| compound | space group | case | theory | remark | result |
|---|---|---|---|---|---|
| loss of one H from SiHOC(CH3)(CHC(CH3)(O))* to form SiOC(CH3)(CHC(CH3)(O))* and H* on mixed Co/Si-terminated CoSi(100) | - | - | RPBE//rev-vdW-DF2 | not checked against measurements | reaction energy for separately adsorbed reactants and products 0.18 eV |
| hydroxyl-covered monoclinic HfO2(-111) with OH densities of 2.3 nm⁻² (terminal) and 2.3 nm⁻² (bridging) | - | surface Hf atom (bonded to 6 O, and to S of the adsorbate; 1.8 Å below the adsorbate-free surface's top heavy atom) beside intact adsorbed MeSH, at a coverage of 0.76/nm² | PBEsol ΔSCF on r2SCAN+rVV10 geometries | its lab check passed, but had no case like this; its calibration, in a metal, may not carry over; less sure for a transition metal in a compound | Hf 4f7/2 core-electron binding energy (CEBE) from the adsorbate-free substrate's vacuum level on a scale anchored to one measured line 21.07 eV |
| CH3C/Mo3Si(110) adlayer system with Si termination | - | slab cell with a surface area of 1.35 nm² | rev-vdW-DF2 | - | Φ at 9.6 adsorbates per nm² 3.60 eV; mean Bader partial charge summed over each adsorbate, at 9.6 adsorbates per square nanometer -1.19 e; Φ at 10.3 adsorbates per nm² 3.68 eV; mean Bader partial charge summed over each adsorbate, at 10.3 adsorbates per square nanometer -1.15 e; Φ at 11.8 adsorbates per nm² 3.56 eV; mean Bader partial charge summed over each adsorbate, at 11.8 adsorbates per square nanometer -1.17 e |
| m-zirconium oxide | - | point defect Zn_Zr, -2 charge state, excluding phonon scattering by free carriers, isotropic average | PBEsol (partly with r2SCAN force constants) + T-matrix and Boltzmann transport | the same calculation in r2SCAN missed its lab check on dopants that give free carriers; the defect's scattering is probably a little low; the host's anharmonic force constants fit less well than usual | lattice thermal conductivity at 300 K for a defect concentration of 1 × 10¹⁷ cm⁻³ 10.7 W/m-K; κ_ph (T = 300 K, n_def = 1 × 10¹⁸ cm⁻³) 10.7 W/m-K; κ_L at 300 K with 1 × 10¹⁹ defects/cm³ 10.4 W/m-K; phonon thermal conductivity at 300 K and a defect density of 1 × 10²⁰ cm⁻³ 8.41 W/m-K; phonon thermal conductivity at 300 K and a defect density of 1 × 10²¹ cm⁻³ 4.51 W/m-K |
| Ti-doped polar orthorhombic HfO2 (Pca2₁) with Ti on 18.8% of cation sites | - | fully relaxed Hf26Ti6O64 supercell, one special quasi-random structure | r2SCAN+rVV10 | not checked against measurements | a 5.208 Å; cell length b 4.959 Å; c-axis lattice constant 5.003 Å |
| 4H-silicon carbide | - | Vac_C-B_Si, 4H polytype, charge 0, spin 1/2, on the hexagonal site of C and the quasi-cubic site of Si, about Cs symmetry, nucleus: C with 4 Si at 1.88 to 1.89 Å, 4.83 Å from the atom with the most spin, mean of 2 alike | HSE | - | ¹³C Fermi contact term a 26.1 MHz; dipolar ¹³C hyperfine coupling constant T (A∥ = a_iso + 2T) 2.79 MHz; integrated spin magnetization in the atom's Voronoi volume 0.033 electrons; PAW-sphere s spin population of the atom 0.004 electrons; PAW-sphere p spin population of the atom 0.013 electrons |
| InGaZnO4 in a low-density amorphous state at 5.53 g/cm³ | - | O atom (bonded to 1 Ga and 3 Zn at 1.93 to 2.36 Å), pristine, quenched model 5 | LAK on r2SCAN geometries | such values missed their lab check; a learned potential made the glass | ¹⁷O quadrupolar coupling constant C_Q 3.44 MHz |
| SiCl4 on unpassivated GaAs(110) | - | intact molecule, surface coverage 0.74 nm^-2 | rev-vdW-DF2//r2SCAN+rVV10 | the same calculation in r2SCAN+rVV10 missed its lab check; at best metastable, as a reacted form is lower in r2SCAN+rVV10 | E_slab+ads − E_slab − E_ads,free -0.39 eV |
| SiF2 adspecies on the Si termination of TaSi2(10-12) | - | - | detailed balance with unit sticking on r2SCAN+rVV10//rev-vdW-DF2 | the same calculation in rev-vdW-DF2 missed its lab check on binding energies | base-10 logarithm of the desorption rate constant in s⁻¹ at 200 °C -5.1; base-10 logarithm of the desorption rate constant in s⁻¹ at 300 °C -1.4; base-10 logarithm of the desorption rate constant in s⁻¹ at 400 °C 1.2 |
| a-In–Ga–Zn–O with cation ratio In:Ga:Zn = 1:1:2 | - | Zn atom (with a share of the trapped electrons; neighbours O at 1.97, 2.01 and 2.11 Å; nearest metal Ga at 2.57 Å; 3.63 Å from the defect) at interstitial H (charge -1; as a hydroxyl; nearest metals Zn at 2.4 Å, Zn at 2.5 Å, In at 2.7 Å, Zn at 2.8 Å and Zn at 3.3 Å) | LAK ΔSCF on r2SCAN geometries | not checked against measurements; a learned potential made the glass; metals trap two of the electrons, and in HSE06 such forms are almost never as stable as charge +1; includes a lasting rearrangement of the glass; without the cell's charged background, about 0.2 eV higher per unit of positive charge | Zn 2p XPS binding energy shift vs. the mean over Zn atoms in the defect-free film 0.06 eV |
| wurtzite GaN | P63mc | interstitial N, net spin 2 μB at charge +1 and 1 μB at charge 0 | HISS | such values missed their lab check | vertical emission energy for radiative capture of an electron by the defect in charge state +1 0.75 eV; E_abs for electron photoemission to the conduction band from q = 0 (vertical) 2.73 eV; vertical photoluminescence energy for hole capture at charge 0 1.33 eV; vertical absorption energy for exciting a valence band electron to the defect at charge +1 3.31 eV |
| the gas-phase reaction Al(dmap)(CH3)2 → Al(CH3NCH2CH(CH3)O)(CH3)2 + CH3 | - | dmap: 1-dimethylamino-2-propoxide | optB88-vdW//PBE0-D3(BJ) | not checked against measurements | reaction enthalpy at 298 K 296.1 kJ/mol |